(110) V$_{4}$W$_{3}$Cr surface (P4/mmm, No. 123), d$_{slab}$ = 4.3 Å
functional: r2SCAN
work function: 4.75 eV

(110) RbSb$_{2}$ surface (C2/m, No. 12), d$_{slab}$ = 4.0 Å
functional: PBEsol
work function: 3.26 eV

(11$\bar{2}$0) Sc$_{3}$Zr surface (P$\bar{6}$m2, No. 187), d$_{slab}$ = 9.8 Å
functional: HSE06
work function: 3.22 eV

Nb3Au (P4/mmm), (110) surface, 11.9 Å film
functional: v2-sregTM
work function: 4.52 eV